With DD-RSH-CAM, we obtain for S$_\text{O}$ in bixbyite O$_3$Sc$_2$ a nearest-neighbour S–Sc distance, charge state 0 of 2.32 Å and a S dopant offset from the lattice site at q = 0 of 0.31 Å.